Computed values

GGA-PBEsol run on rhombohedral silver gallium tin oxide AgGaSn2O6 in #146, point defect Ga_Ag⁰, 40-site supercell (remark: doubtful: the average over energy may be far from the value at the Fermi level itself, and can even change the other way) finished: D(E) averaged from about 0.4 eV below to about 0.4 eV above E_F = 0.066 states/eV per atom
GFN1-xTB (tight binding) run on hexagonal lithium carbide LiC6 in #191 finished: D(E) averaged from about 0.4 eV below to about 0.4 eV above E_F = 0.194 states/eV per atom
GGA-PBEsol run on NbTi3Si4 in Pmmm finished: D(E) averaged from about 0.4 eV below to about 0.4 eV above E_F = 0.608 states/eV per atom
GGA-PBE run on hexagonal WSiC2 in #186, point defect Va_C⁰ (next to 1 Si and 3 W), 32-site supercell finished: D(E) averaged from about 0.4 eV below to about 0.4 eV above E_F = 0.403 states/eV per atom
GGA-PBEsol run on orthorhombic intermetallic Fe2CoNi in #47, point defect Ru_Co, 12.5% Ru-doped finished: D(E) averaged from about 0.4 eV below to about 0.4 eV above E_F = 1.203 states/eV per atom, spin polarization near E_F = -13.88 %, net spin magnetic moment per cell = 51.9 μ_B, highest spin moment of any atom = 2.403 μ_B
r²SCAN run on dhcp Al finished: D(E) averaged from about 0.4 eV below to about 0.4 eV above E_F = 0.338 states/eV per atom
r²SCAN run on TiAlSi in Fdd2 finished: D(E) averaged from about 0.4 eV below to about 0.4 eV above E_F = 0.699 states/eV per atom
vdW-DF2 run on tetragonal intermetallic Ru2Cu3Al5 in #123, point defect Sn_Al (next to 6 Al and 8 Ru), substituted fraction x = 1/20 (remark: doubtful) finished: D(E) averaged from about 0.4 eV below to about 0.4 eV above E_F = 0.286 states/eV per atom
PBE+D3(BJ) run on rhombohedral Sn2CGe in #160, point defect Va_Ge⁰, 28-site supercell finished: D(E) averaged from about 0.4 eV below to about 0.4 eV above E_F = 0.182 states/eV per atom
GGA-PBE run on trigonal intermetallic LiAg2 in #164, point defect Cd_Li, substituted fraction x = 1/9 finished: D(E) averaged from about 0.4 eV below to about 0.4 eV above E_F = 0.270 states/eV per atom
GGA-PBEsol run on trigonal TaSi4C5 in #156, point defect Sb_Si (site 1 of 4), substituted fraction x = 1/16 (remark: doubtful: the average over energy may be far from the value at the Fermi level itself, and can even change the other way) finished: D(E) averaged from about 0.4 eV below to about 0.4 eV above E_F = 0.216 states/eV per atom
r²SCAN run on hexagonal SbNbS4 in #187, point defect Mo_Nb, substituted fraction x = 1/4 finished: D(E) averaged from about 0.4 eV below to about 0.4 eV above E_F = 0.449 states/eV per atom
GGA-PBEsol run on Hf2Ti6CN7 in I4/mmm, neutral Hf vacancy, 32-atom cell finished: D(E) averaged from about 0.4 eV below to about 0.4 eV above E_F = 0.339 states/eV per atom
GGA-PBEsol run on monoclinic Ti6CN5 in #12, point defect O_N (site 3 of 3), 20% O-doped finished: D(E) averaged from about 0.4 eV below to about 0.4 eV above E_F = 0.396 states/eV per atom
GFN1-xTB (tight binding) run on trigonal ordered ZrS1.5Se0.5 in #156, point defect P_S (site 2 of 3), substituted fraction x = 1/12 (remark: doubtful: it relaxed to a cell whose proportions differ from the given one's by over 8%) finished: D(E) averaged from about 0.4 eV below to about 0.4 eV above E_F = 0.568 states/eV per atom
r²SCAN run on PtCoFe6 in R-3m, neutral Fe-on-Pt antisite, 32-atom cell finished: D(E) averaged from about 0.4 eV below to about 0.4 eV above E_F = 0.412 states/eV per atom, spin polarization near E_F = -36.85 %, net spin magnetic moment per cell = 77.44 μ_B, highest spin moment of any atom = 2.981 μ_B
GFN1-xTB (tight binding) run on Si3CGe2 in I-4m2, neutral C-on-Ge antisite, 30-atom cell finished: D(E) averaged from about 0.4 eV below to about 0.4 eV above E_F = 0.058 states/eV per atom
TPSS run on AlB2-type YB2 in #191 finished: D(E) averaged from about 0.4 eV below to about 0.4 eV above E_F = 0.332 states/eV per atom
r²SCAN run on tetragonal intermetallic KIn2Ga2 in #139, point defect K_In⁰, 25-site supercell finished: D(E) averaged from about 0.4 eV below to about 0.4 eV above E_F = 0.303 states/eV per atom
PBEsol+U run on tetragonal intermetallic NbMoAl6 in #123 (remark: doubtful) finished: D(E) averaged from about 0.4 eV below to about 0.4 eV above E_F = 0.364 states/eV per atom
PW91 run on cubic zirconium tantalum carbide ZrTa3C4 in #221 finished: D(E) averaged from about 0.4 eV below to about 0.4 eV above E_F = 0.306 states/eV per atom
PW91 run on tetragonal copper iron oxide CuFe2O4 in #141 finished: D(E) averaged from about 0.4 eV below to about 0.4 eV above E_F = 0.752 states/eV per atom, spin polarization near E_F = -89.28 %, highest spin moment of any atom = 1.385 μ_B
r2SCAN+rVV10 run on tetragonal lutetium barium copper oxide LuBa2Cu3O6 in #123, point defect Va_O⁰ (5-fold site), 48-site supercell finished: D(E) averaged from about 0.4 eV below to about 0.4 eV above E_F = 0.192 states/eV per atom
PBE+D3(BJ) run on hexagonal SiC in #194 (remark: doubtful) finished: D(E) averaged from about 0.4 eV below to about 0.4 eV above E_F = 0.097 states/eV per atom
GGA-PBEsol run on Ti2NbAl3 in P-3m1, Sn substituting for Al (11-fold site), 1 in 18 finished: D(E) averaged from about 0.4 eV below to about 0.4 eV above E_F = 0.662 states/eV per atom
PBE+D3(BJ) run on hexagonal molybdenum vanadium sulfide MoVS4 in #187, point defect In_V, substituted fraction x = 1/4 finished: D(E) averaged from about 0.4 eV below to about 0.4 eV above E_F = 0.399 states/eV per atom, spin polarization near E_F = 12.69 %, net spin magnetic moment per cell = 1.342 μ_B, highest spin moment of any atom = 0.411 μ_B
PBE+D3(BJ) run on monoclinic Pt4S2SbSe5 in #8, closely spaced dopants finished: D(E) averaged from about 0.4 eV below to about 0.4 eV above E_F = 0.251 states/eV per atom, defect pairing energy (negative when pairing is favourable) = -0.127 eV
r²SCAN run on PtHg2GaPb2 in R-3m, neutral Pt-on-Ga antisite, 24-atom cell finished: D(E) averaged from about 0.4 eV below to about 0.4 eV above E_F = 0.396 states/eV per atom
r²SCAN run on SrGaAl2Si in P-3m1 finished: D(E) averaged from about 0.4 eV below to about 0.4 eV above E_F = 0.295 states/eV per atom
LDA run on rhombohedral InGaAsSb in #160, point defect Ge_As, substituted fraction x = 1/7 finished: D(E) averaged from about 0.4 eV below to about 0.4 eV above E_F = 0.138 states/eV per atom
LDA run on hexagonal W3Pd3SiGe2 in #174 finished: D(E) averaged from about 0.4 eV below to about 0.4 eV above E_F = 0.612 states/eV per atom
r²SCAN run on Ga3PAsSb in P3m1, Te substituting for Sb, 11.1% Te (remark: doubtful) finished: D(E) averaged from about 0.4 eV below to about 0.4 eV above E_F = 0.076 states/eV per atom